{"compound": "AuSrS2", "space_group": "C2/m", "method": "PBEsol", "heat of formation [eV per atom]": -1.10}
{"compound": "Sc4PdCu2Ga", "space_group": "R-3m", "system": "-0.5% biaxial strain in the (11-20) plane", "method": "PET-OMAD-S (machine-learned potential)", "E(ε) − E(0) [meV/atom]": 0.492, "average in-plane stress (σ_xx + σ_yy)/2 (tensile > 0) [GPa]": -0.904}
{"compound": "Eu3SnZnTe5", "space_group": "R3m", "system": "-1.5% biaxial strain in the (0001) plane", "method": "r2SCAN", "mean atomic volume [Å^3/atom]": 31.9}
{"compound": "Cu2CaO3", "space_group": "Pmmn", "system": "-1.5% uniaxial strain along [100]", "method": "HSE06", "DOS within ~0.4 eV of E_F [states/eV per atom]": 0.199, "E(ε) − E(0) [meV/atom]": 1.502, "uniaxial stress (tension positive) [GPa]": -2.499}
{"compound": "AgSbF6", "space_group": "Fm-3m", "method": "PBEsol", "calculated band gap [eV]": 1.21}
{"compound": "L12 NbRu3", "space_group": "Pm-3m", "system": "-1.2% uniaxial strain along [110]", "method": "WC", "DOS within ~0.2 eV of E_F [states/eV per atom]": 1.135, "mean Fermi speed [10⁵ m/s]": 4.708}
{"compound": "Sn4SrBaO6", "space_group": "Amm2", "method": "HSE06", "mean atomic volume [Å^3/atom]": 19.8}
{"compound": "C16H28N2O2Zn", "space_group": "C2", "method": "r2SCAN", "calculated smallest direct gap [eV]": 3.129}